Simulation summary

At the DFT (r2SCAN) level, Sr2RuNbO6 [I4/m] (at 300 K) shows a frequency below which heat is carried (50%) of 93 cm-1 and a frequency below which heat is carried (90%) of 302 cm-1.
At the r²SCAN+rVV10 level, SnSb4Te7 [P-3m1, No. 164] (evaluated at temperature T = 300 K) shows a frequency below which heat is carried (50%) of 35 cm-1 and a frequency below which heat is carried (90%) of 109 cm-1.
According to r²SCAN+rVV10, Mg2Ga2Se4S [P-3m1, No. 164] (evaluated at temperature T = 300 K) has a frequency below which heat is carried (50%) of 54 cm-1 and a frequency below which heat is carried (90%) of 108 cm-1.
According to DFT (r2SCAN), Ti2Ru3As2 [R3m, No. 160] (evaluated at temperature T = 300 K) has a frequency below which heat is carried (50%) of 93 cm-1 and a frequency below which heat is carried (90%) of 183 cm-1.
At the DFT (r2SCAN) level, MgRh2SnO6 [R3, No. 146] (evaluated at temperature T = 300 K) shows a frequency below which heat is carried (50%) of 75 cm-1 and a frequency below which heat is carried (90%) of 145 cm-1.
At the DFT (r2SCAN) level, Mg3Nb6O11 [P-3m1, No. 164] (evaluated at temperature T = 300 K) shows a frequency below which heat is carried (50%) of 78 cm-1 and a frequency below which heat is carried (90%) of 191 cm-1.
According to r²SCAN+rVV10, BaAl2SnS6 [C2/c, No. 15] (evaluated at temperature T = 300 K) has a frequency below which heat is carried (50%) of 36 cm-1 and a frequency below which heat is carried (90%) of 123 cm-1.
At the DFT (r2SCAN) level, defect chalcopyrite CdAl2S4 (evaluated at temperature T = 300 K) shows a frequency below which heat is carried (50%) of 35 cm-1 and a frequency below which heat is carried (90%) of 107 cm-1.
At the r²SCAN+rVV10 level, CuBe2GaTe4 [I-42m, No. 121] (evaluated at temperature T = 600 K) shows a frequency below which heat is carried (50%) of 47 cm-1 and a frequency below which heat is carried (90%) of 96 cm-1.
At the r²SCAN+U level, CoPt2O6 [P-31m] (at 300 K) shows a frequency below which heat is carried (50%) of 90 cm-1 and a frequency below which heat is carried (90%) of 181 cm-1.
At the r²SCAN+U level, K2NiF4-type SrLaCoO4 [I4mm, No. 107] (evaluated at temperature T = 600 K) shows a frequency below which heat is carried (50%) of 69 cm-1 and a frequency below which heat is carried (90%) of 282 cm-1.
According to DFT (r2SCAN), delafossite AgScO2 [R-3m, No. 166] (evaluated at temperature T = 300 K) has a frequency below which heat is carried (50%) of 102 cm-1 and a frequency below which heat is carried (90%) of 271 cm-1.